{"compound": "As2Sb2SeTe4S", "system": "sheet", "method": "HSE06@PBE", "remark": "doubtful", "E_vac − E_VBM [eV]": 5.5}
{"compound": "rhombohedral bismuth(III) telluride", "system": "sheet, layer number N = 1", "measured": "Bi2Te3 (R-3m): ionisation energy = 5.3 eV (photoemission threshold)", "method": "HSE06@PBE", "E_vac − E_VBM [eV]": 5.6}